DFT results

- Co$_{53}$Ni$_{24}$Y$_{18}$Si$_{5}$ metallic glass: r2SCAN (remark: a learned potential made the glass) density ρ 7.373 g/cm3, mean number of nearest neighbours 11.9, mean bond length 2.684 Å, ΔE$_{f}$ -0.0823 eV/atom
- a-Ga$_{30}$Ge$_{20}$Se$_{50}$ (at.%): r2SCAN+rVV10 (remark: a learned potential made the glass) density ρ 4.896 g/cm3, Young's modulus 43.5 GPa, mean number of nearest neighbours 3.31, mean bond length 2.475 Å, ΔE$_{f}$ -0.391 eV/atom
- amorphous 63SiO$_{2}$·21.2La$_{2}$O$_{3}$·15.8TiO$_{2}$: r2SCAN+rVV10 (remark: a learned potential made the glass) density ρ 4.211 g/cm3, Young's modulus 83.8 GPa, average cation CN 5.38, mean bond length 2.100 Å, ΔE$_{f}$ -3.32 eV/atom
- a-Sb$_{11}$Te$_{24}$Se$_{58}$S$_{7}$: r2SCAN+rVV10 (remark: a learned potential made the glass) density ρ 4.840 g/cm3, Young's modulus 15.3 GPa, mean bond length 2.551 Å, ΔE$_{f}$ 0.0357 eV/atom
- W$_{45}$Mo$_{28}$B$_{27}$ metallic glass: r2SCAN (remark: a learned potential made the glass) density ρ 13.88 g/cm3, mean number of nearest neighbours 12.0, mean bond length 2.689 Å, ΔE$_{f}$ 0.0953 eV/atom
- a-(SiO$_{2}$)$_{0.54}$(GeO$_{2}$)$_{0.46}$: r2SCAN+rVV10 (remark: a learned potential made the glass) density ρ 2.829 g/cm3, Young's modulus 55.3 GPa, average cation CN 4.02, mean bond length 1.678 Å, ΔE$_{f}$ -2.40 eV/atom
- amorphous Hf50Ti39La11 oxide: r2SCAN+rVV10 (remark: a learned potential made the glass) density ρ 7.050 g/cm3, Young's modulus 128 GPa, average cation CN 6.22, mean bond length 2.103 Å, ΔE$_{f}$ -3.59 eV/atom
- Co$_{64}$Fe$_{10}$B$_{17}$C$_{9}$ metallic glass: r2SCAN (remark: a learned potential made the glass) density ρ 8.046 g/cm3, mean number of nearest neighbours 11.7, mean bond length 2.378 Å, ΔE$_{f}$ 0.112 eV/atom
- a-As$_{50}$Sb$_{20}$Se$_{30}$ (at.%): r2SCAN+rVV10 (remark: a learned potential made the glass) density ρ 5.026 g/cm3, Young's modulus 22.6 GPa, mean number of nearest neighbours 2.74, mean bond length 2.559 Å, ΔE$_{f}$ 0.0107 eV/atom
- a-Ga$_{15}$As$_{45}$S$_{40}$: a learned potential density ρ 3.710 g/cm3, atomic density (N) 39.20 atoms/nm³, mean number of nearest neighbours per atom 2.843
- a-W$_{60}$B$_{40}$ (at.%): r2SCAN (remark: a learned potential made the glass) density ρ 15.72 g/cm3, mean number of nearest neighbours 11.4, mean bond length 2.585 Å, ΔE$_{f}$ 0.0279 eV/atom
- Ni$_{50}$Ta$_{20}$B$_{30}$ metallic glass (at.%): r2SCAN (remark: a learned potential made the glass) density ρ 10.83 g/cm3, mean number of nearest neighbours 11.5, mean bond length 2.442 Å, ΔE$_{f}$ -0.250 eV/atom